Simulation summary

crystal, case, method, result
[Hf(C2O4)(OH)3(H2O)]- in aqueous media, "octahedral, singlet, ligand bound by 2 carboxyl O; ligand, in any protonation state: oxalate", B3LYP-D4/C-PCM with 12 explicit outer waters, average Hf–O bond distance for coordinated carboxy groups 2.212 Å; Hf–O(H) bond length (avg.) 2.030 Å; d_avg(Hf–OH₂) 2.256 Å; no. of H-bonds donated to outer H₂O 5; no. of H-bonds accepted from outer H₂O 8
[Hf(C3H2O4)(OH)2(H2O)4] dissolved in water, "dodecahedral, singlet, ligand bound by 2 carboxyl O; ligand, in any protonation state: malonate", B3LYP-D4/C-PCM with 12 explicit outer waters, average Hf–O bond distance for coordinated carboxy groups 2.167 Å; Hf–O(H) bond length (avg.) 2.101 Å; d_avg(Hf–OH₂) 2.341 Å; no. of H-bonds donated to outer H₂O 9; no. of H-bonds accepted from outer H₂O 8
[Hf(C2O4)2(H2O)4] dissolved in water, "square antiprismatic, singlet, ligand bound by 4 carboxyl O; ligand, in any protonation state: oxalate", B3LYP-D4/C-PCM with 12 explicit outer waters, average Hf–O bond distance for coordinated carboxy groups 2.189 Å; d_avg(Hf–OH₂) 2.245 Å; no. of H-bonds donated to outer H₂O 8; no. of H-bonds accepted from outer H₂O 5